{"compound": "stannite Cu2HgSnSe4", "space_group": "I-42m", "system": "Pt substituting for Sn, 1 in 4", "method": "DFT (r2SCAN)", "substitution energy [eV]": 1.61}
{"compound": "1T-NbSe2", "space_group": "P-3m1", "system": "Ni substituting for Nb, 1 in 9", "method": "r2SCAN+rVV10", "substitution energy [eV]": 2.40}
{"compound": "Li2AgTlCl6", "space_group": "R3", "system": "Sn substituting for Tl, 1 in 4", "method": "DFT (LDA)", "remark": "doubtful: it includes the strain energy of another functional's geometry", "substitution energy [eV]": -0.70}
{"compound": "Cr6AlP", "space_group": "Pm-3", "system": "Se substituting for P, 1 in 4", "method": "DFT (PBEsol)", "substitution energy [eV]": 2.04}
{"compound": "Sc2Nb3Ge3", "space_group": "Amm2", "system": "As substituting for Ge (site 2 of 4), 1 in 12", "method": "DFT (r2SCAN)", "substitution energy [eV]": -0.53}
{"compound": "wurtzstannite Cu₂ZnSiSe₄", "system": "Pb_Zn center, substitution level 1/4", "method": "DFT (r2SCAN)", "substitution energy [eV]": 1.09}
{"compound": "ordered SnSi₁.₅Ge₁.₅C", "space_group": "C2", "system": "Fe_Sn center, substitution level 1/6", "method": "SCAN+rVV10", "remark": "doubtful: it includes the strain energy of another functional's geometry", "substitution energy [eV]": 0.37}
{"compound": "BeZn₃Te₄ (beryllium zinc telluride)", "space_group": "I4̄2m", "system": "As_Te center, substitution level 1/16", "method": "hybrid DFT (HSE06)", "remark": "doubtful: it includes the strain energy of another functional's geometry", "substitution energy [eV]": 1.66}
{"compound": "CaGa₄O₇ (calcium gallium oxide)", "space_group": "C2/c", "system": "Zn_Ga center (site 2 of 2), substitution level 1/8", "method": "PBEsol+D3", "remark": "doubtful: it includes the strain energy of another functional's geometry", "substitution energy [eV]": 3.23}
{"compound": "PtTe (platinum telluride)", "space_group": "R3̄m", "system": "Re_Pt center, substitution level 1/14", "method": "DFT (r2SCAN)", "remark": "doubtful: it includes the strain energy of another functional's geometry", "substitution energy [eV]": 2.28}
{"compound": "MgP₂ (magnesium phosphide)", "space_group": "Cmce", "system": "Pb_P center (3-fold site), substitution level 1/48", "method": "r2SCAN+rVV10", "substitution energy [eV]": 2.21}
{"compound": "ZnO2", "space_group": "Pa-3", "system": "Al substituting for Zn, 1 in 16", "method": "PET-OMat-S (machine-learned potential)", "substitution energy [eV]": -3.49}
{"compound": "AgHg₂TlS₄ (silver mercury thallium sulfide)", "space_group": "I4̄2m", "system": "Cd_Hg center, substitution level 1/8", "method": "MS0", "remark": "doubtful: it includes the strain energy of another functional's geometry", "substitution energy [eV]": -1.00}
{"compound": "Ga2SeTe2", "space_group": "Cc", "system": "P substituting for Se, 1 in 6", "method": "PBEsol+D3", "remark": "doubtful: it includes the strain energy of another functional's geometry", "substitution energy [eV]": 1.71}
{"compound": "YRhZn4", "space_group": "F-43m", "system": "Sc substituting for Y, 1 in 4", "method": "r2SCAN+D3(BJ)-ATM", "substitution energy [eV]": -0.06}
{"compound": "intermetallic Ca₂PdAl₃", "space_group": "P6₃/mmc", "system": "Sr_Ca center, substitution level 1/12", "method": "r2SCAN+rVV10", "substitution energy [eV]": 0.50}
{"compound": "intermetallic Co₆PtNi₂Al₃", "space_group": "P1̄", "system": "Pd_Ni center, substitution level 1/4", "method": "DFT (PBEsol)", "substitution energy [eV]": 0.01}
{"compound": "NiAs-type AuSn", "system": "As_Au center, substitution level 1/16", "method": "DFT (r2SCAN)", "substitution energy [eV]": 0.98}
{"compound": "C1 S1 V2", "space_group": "R3̄m", "system": "P_S center, substitution level 1/7", "method": "TM", "remark": "doubtful: it includes the strain energy of another functional's geometry", "substitution energy [eV]": 0.69}
{"compound": "gamma-CuTi-type TiAg", "system": "W_Ag center, substitution level 1/16", "method": "rMS-RPBEl", "remark": "doubtful: it includes the strain energy of another functional's geometry", "substitution energy [eV]": 2.31}
{"compound": "La₂AlSi (lanthanum aluminum silicide)", "space_group": "Pmc2₁", "system": "Ge_Si center, substitution level 1/8", "method": "MACE-MPA-0 (machine-learned potential)", "substitution energy [eV]": -0.29}
{"compound": "ordered Sc₀.₂₅In₀.₅Ga₀.₂₅N", "space_group": "Cm", "system": "Cd_Sc center, substitution level 1/4", "method": "SevenNet-l3i5+D3(BJ) (machine-learned potential)", "substitution energy [eV]": 4.99}
{"compound": "intermetallic NbCuAl₂", "space_group": "P4/mmm", "system": "Zn_Cu center, substitution level 1/8", "method": "DFT (r2SCAN)", "substitution energy [eV]": -0.06}
{"compound": "TiNbGe (titanium niobium germanide)", "space_group": "P4/nmm", "system": "Sc_Ti center, substitution level 1/8", "method": "hybrid DFT (HSE06)", "substitution energy [eV]": 0.83}
{"compound": "intermetallic Hf₃ZnGa₃", "space_group": "C2/m", "system": "Cd_Ga center (next to 1 Ga, 5 Hf and 3 Zn), substitution level 1/18", "method": "MS1", "remark": "doubtful: it includes the strain energy of another functional's geometry", "substitution energy [eV]": 1.33}
{"compound": "HfZr₂TaSe₈ (hafnium zirconium tantalum selenide)", "space_group": "C2/m", "system": "Cl_Se center (site 4 of 4), substitution level 1/16", "method": "rVV10", "substitution energy [eV]": -0.85}
{"compound": "MgAg2Zn", "space_group": "Fm-3m", "system": "Ga substituting for Mg, 1 in 8", "method": "PBEsol+SOC", "substitution energy [eV]": 0.51}
{"compound": "C1 S1 Y2", "space_group": "R3̄m", "system": "Si_C center, substitution level 1/7", "method": "DFT (PBEsol)", "substitution energy [eV]": 0.49}
{"compound": "Cs₂RbInI₄ (cesium rubidium indium iodide)", "space_group": "P2/m", "system": "S_I center (next to 3 Cs, 1 In and 2 Rb), substitution level 1/16", "method": "MACE-MPA-0+D3(BJ) (machine-learned potential)", "substitution energy [eV]": 1.56}
{"compound": "K₂CaMgAs₂ (potassium calcium magnesium arsenide)", "space_group": "P4̄m2", "system": "Si_As center, substitution level 1/8", "method": "MACE-MPA-0 (machine-learned potential)", "substitution energy [eV]": 2.11}
{"compound": "ordered Ga₀.₂Al₀.₈As₀.₆Sb₀.₄", "space_group": "I4̄m2", "system": "Ge_Al center (site 1 of 2), substitution level 1/20", "method": "DFT (PBEsol)", "remark": "doubtful", "substitution energy [eV]": 1.21}
{"compound": "intermetallic CoSn₂", "space_group": "I4/mcm", "system": "Hf_Co center, substitution level 1/8", "method": "revTPSS", "remark": "doubtful: it includes the strain energy of another functional's geometry", "substitution energy [eV]": 0.40}